DFT results

Within DFT (PBEsol), a neutral O-site vacancy (next to 1 Mn and 2 Ti) in Mn1 O4 Ti1 [Cccm] (36-atom cell, from the pure elements) is found to have a formation energy of 3.21 eV.
Within TM, neutral antisite In on the Sb sublattice (next to 4 In) in Al1 As2 In3 Sb2 [Pmm2] (32-atom cell, from the pure elements) (remark: doubtful: it includes the strain energy of another functional's geometry) is found to have a formation energy of 1.39 eV.
Within SevenNet-0 (machine-learned potential), neutral antisite Mo on the Ag sublattice (site 1 of 2) in Ag2 Al1 Mo12 Pt1 [P2/m] (32-atom cell, from the pure elements) is found to have a formation energy of -1.42 eV.
Within r2SCAN meta-GGA, neutral antisite As on the In sublattice (site 1 of 6) in ordered InP0.875As0.125 [Amm2] (32-atom cell, from the pure elements) is found to have a formation energy of 2.33 eV.